Compound	Theory	Result
Fm-3m Au(111) on P-43m Cu3VS4(110)	r2SCAN+rVV10	shortest distance across the interface 2.48 Å; interfacial dipole 0.674 eV
Zr/ZnTe(110)	r²SCAN	interface energy per unit area -0.155 J/m²